Computed values

Formula; Functional; Remark; E_m of the substitutional Zn–Cu vacancy pair along [001] [eV]; Zn interstitial(cy) migration barrier along [1-20] [eV]
diffusion of Zn along the fcc Cu Σ5 (210)[001] symmetric tilt GB; DFT-PBEsol; "the same calculation in r2SCAN missed its lab check; may depend on the cell's width"; 0.53; 0.94